rev-vdW-DF2 gives Zr8TaW in P-1, No. 2 (remark: doubtful: it includes the strain energy of another functional's geometry) an energy of mixing from Zr4W and Zr4Ta in the I4/m structure of -2.738 meV/atom.